Crystal; Space group; Functional; Calculated VBM–CBM gap [eV]
Zn2Hg3MgS6; P3m1; HSE06@PBE; 1.22